orthorhombic Ga3P2N [Cmc21] (+0.8% strain applied along the [001] axis) was studied in GGA-PBEsol, where its mean atomic volume equals 16.7 Å³/atom.